Calculated properties

At the MACE-MPA-0 (machine-learned potential) level, Sn4O in Pm-3m shows a shear modulus (Hill average) of 11.57 GPa, a Young's modulus (Hill average) of 32.82 GPa, an elastic constant C11 of 97.57 GPa, an elastic constant C12 of 52.25 GPa, an elastic constant C44 of 7.11 GPa and a Poisson's ratio (Hill average) of 0.419.
At the PET-MAD-S 1.6 (machine-learned potential) level, BaCdMgTe₃ in Cmcm, No. 63 shows a shear modulus (Hill average) of 13.78 GPa, a Young's modulus (Hill average) of 36.07 GPa, a Poisson's ratio (Hill average) of 0.309, a longitudinal speed of sound in a polycrystal of 2.993 km/s, a transverse speed of sound in a polycrystal of 1.573 km/s and an elastic Debye temperature of 163.9 K.
According to PET-OMAD-S (machine-learned potential), As₂In₃Sb in I4̄m2, No. 119 has a shear modulus (Hill average) of 21.82 GPa, a Young's modulus (Hill average) of 56.83 GPa, an elastic constant C11 of 82.54 GPa, an elastic constant C12 of 23.11 GPa, an elastic constant C13 of 38.70 GPa and an elastic constant C33 of 65.63 GPa.
According to PET-OMat-S (machine-learned potential), Au₂CaGeS₄ in I222, No. 23 has a shear modulus (Hill average) of 6.06 GPa, a Young's modulus (Hill average) of 15.72 GPa, a Poisson's ratio (Hill average) of 0.297, a longitudinal speed of sound in a polycrystal of 2.031 km/s, a transverse speed of sound in a polycrystal of 1.091 km/s and an elastic Debye temperature of 122.6 K.
At the MACE-MPA-0 (machine-learned potential) level, Cd₂HgS₃SeZn in Pm, No. 6 shows a shear modulus (Hill average) of 16.20 GPa, a Young's modulus (Hill average) of 43.79 GPa, a highest zone-centre vibration of the computed cell of 271.4 cm⁻¹, an energy of mixing from Cd3ZnS3Se and Hg3ZnS3Se in the Pm structure of 2.233 meV/atom, a Poisson's ratio (Hill average) of 0.351 and a longitudinal speed of sound in a polycrystal of 3.627 km/s.
At the PET-OMat-S (machine-learned potential) level, Hg₆S₄SeTe in P3m1, No. 156 shows a shear modulus (Hill average) of 14.13 GPa, a Young's modulus (Hill average) of 38.20 GPa, an elastic constant C11 of 60.69 GPa, an elastic constant C12 of 34.64 GPa, an elastic constant C13 of 30.23 GPa and an elastic constant C33 of 75.79 GPa.
According to PBEsol, F₅KZr in Immm, No. 71 has a shear modulus (Hill average) of 12.12 GPa, a Young's modulus (Hill average) of 31.79 GPa, a Poisson's ratio (Hill average) of 0.311, a longitudinal speed of sound in a polycrystal of 4.092 km/s and a transverse speed of sound in a polycrystal of 2.143 km/s.
At the MACE-MPA-0 (machine-learned potential) level, Al₃Co₄Sn in P4/mmm, No. 123 shows a shear modulus (Hill average) of 85.17 GPa, a Young's modulus (Hill average) of 220.6 GPa, an elastic constant C11 of 268.1 GPa, an elastic constant C12 of 134.3 GPa, an elastic constant C13 of 140.7 GPa and an elastic constant C33 of 247.2 GPa.